Computed values

With RPBE//r2SCAN+rVV10, we obtain for the reaction O(surface) + Cl2(g) → 2 Cl(surface) + 1/2 O2(g) on surface of amorphous HfO₂, initially clean, on which O atoms at an areal density of 5.0 nm⁻² have each been replaced with 2 Cl (1.20 nm^2 surface supercell) (remark: not checked against measurements; a rebuilt layer, which a real surface needn't reach; one patch of a glass that a learned potential made) a mean reaction energy (from zero up to this coverage) of -0.12 eV.

Calculations on the reaction F(g) → F(surface) on initially bare Si0.5Ge0.5(100), with buckled dimers (p(2×2)), after adsorbing 1.6 F per nm² (1.23 nm^2 surface supercell) with rev-vdW-DF2//r2SCAN+rVV10 (remark: r2SCAN+rVV10 missed its lab check on metals; one random arrangement of the alloy) yield a mean reaction energy (from zero up to this coverage) of -5.51 eV.

Calculations on the reaction N(surface) + 3 HF(g) → 3 F(surface) + NH3(g) on rearranged form of amorphous Si3N4 with F and NH, after replacing 1.7 N per nm² by 3 F each (1.16 nm^2 surface supercell) with r2SCAN+rVV10 (remark: not checked against measurements; a rebuilt layer, which a real surface needn't reach; its edge-sharing tetrahedra may be unusually reactive; one patch of a glass that a learned potential made) yield a mean reaction energy (from zero up to this coverage) of -4.38 eV and a mean reaction energy (from 0.9 per nm² up to this coverage) of -3.98 eV.

Calculations on the reaction 1/2 N2(g) → N(surface) on Cu(110) + 8.4 N/nm² (adsorbed on the bare surface) (0.72 nm^2 surface supercell) with r2SCAN+rVV10 (remark: this method missed its lab check; a rebuilt layer, which a real surface needn't reach) yield a mean reaction energy (from zero up to this coverage) of 0.39 eV and a mean reaction energy (from 5.6 per nm² up to this coverage) of 0.39 eV.

With rev-vdW-DF2//r2SCAN+rVV10, we obtain for the reaction 1/2 Cl2(g) → Cl(surface) on Al(111) + 1.2 Cl/nm² (adsorbed on the bare surface) (0.83 nm^2 surface supercell) (remark: r2SCAN+rVV10 missed its lab check) a mean reaction energy (from zero up to this coverage) of -2.14 eV.

Calculations on the reaction HF(g) → HF(surface, split or whole) on hydroxylated wurtzite ZnO(0001) carrying 5.6 μ-OH per nm², after 1.8 HF per nm² were adsorbed (1.08 nm^2 surface supercell) with rev-vdW-DF2//r2SCAN+rVV10 (remark: not checked against measurements; a rebuilt layer, which a real surface needn't reach; the polar slab has an unscreened field) yield a mean reaction energy (from zero up to this coverage) of -1.64 eV and a mean reaction energy (from 0.9 per nm² up to this coverage) of -1.65 eV.

Calculations on the reaction 1/2 Cl2(g) → Cl(surface) on initially clean Si(100)-p(2×2) with buckled dimers after adsorption of 5.1 Cl atoms per nm² (1.18 nm^2 surface supercell) with RPBE//r2SCAN+rVV10 (remark: r2SCAN+rVV10 missed its lab check on metals) yield a mean reaction energy (from zero up to this coverage) of -2.37 eV and a mean reaction energy (from 3.4 per nm² up to this coverage) of -2.38 eV.

Calculations on the reaction HF(g) → HF(surface, split or whole) on hydroxylated (0001) surface of α-Al₂O₃, carrying 15.3 bridging OH per nm², with 2.9 HF per nm² adsorbed (1.37 nm^2 surface supercell) with rev-vdW-DF2//r2SCAN+rVV10 (remark: not checked against measurements; a rebuilt layer, which a real surface needn't reach) yield a mean reaction energy (from zero up to this coverage) of -1.28 eV and a mean reaction energy (from 1.5 per nm² up to this coverage) of -1.26 eV.

With RPBE//r2SCAN+rVV10, we obtain for the reaction HBr(g) → HBr(surface, split or whole) on initially clean rutile TiO₂(110) with 2.6 adsorbed HBr molecules per nm² (1.15 nm^2 surface supercell) (remark: not checked against measurements; sensitive to the slab's thickness) a mean reaction energy (from zero up to this coverage) of -0.54 eV and a mean reaction energy (from 1.7 per nm² up to this coverage) of -0.26 eV.

Calculations on the reaction HF(g) → F(surface) + 1/2 H2(g) on F-covered AlN(101̄0) at a coverage of 4.3 F atoms/nm², starting from the clean surface (0.93 nm^2 surface supercell) with rev-vdW-DF2//r2SCAN+rVV10 (remark: not checked against measurements; a rebuilt layer, which a real surface needn't reach) yield a mean reaction energy (from zero up to this coverage) of -1.32 eV.